Q: What does rev-vdW-DF2 give for the reaction Ir(C2H4)2(acac)* → Ir(CH3C(O)CC(CH3)O)(C2H4)2* + H* on Ir(111) precovered with 7.4 O per nm² (1.61 nm² cell, acac: acetylacetonate)?
A: The C-H distance in the transition state (breaking bond) is 1.89 Å, the magnitude of the transition state's imaginary frequency (rigid slab) is 511 cm-1, the net Bader charge on the adsorbate in the transition state is 0.21 e and the zero-point correction to the forward barrier is -0.20 eV.

Q: What does rev-vdW-DF2 give for the elementary step CH3CH(CH3)OH* → CH3C(CH3)OH* + H* on CH3-covered Ru(0001) with 5.9 preadsorbed CH3 per nm² (surface cell area 1.02 nm²)?
A: The C-H distance in the transition state (breaking bond) is 1.57 Å, the magnitude of the transition state's imaginary frequency (rigid slab) is 955 cm-1, the net Bader charge on the adsorbate in the transition state is -0.16 e and the zero-point correction to the forward barrier is -0.18 eV.

Task: estimate the rev-vdW-DF2 result for CHCHCH(a) → CHCHC(a) + H(a) on the Rh(100) facet.
Answer: C-H distance in the transition state (breaking bond) 1.56 Å, magnitude of the transition state's imaginary frequency (rigid slab) 743 cm-1, net Bader charge on the adsorbate in the transition state -0.44 e and zero-point correction to the forward barrier -0.14 eV